Computed values

LDA predicts that CoNiMn2 in P4/mmm (remark: doubtful: it includes the strain energy of another functional's geometry) has an excess enthalpy over a mechanical mixture of Pm-3m NiMn and Pm-3m CoMn of 15.54 meV per atom.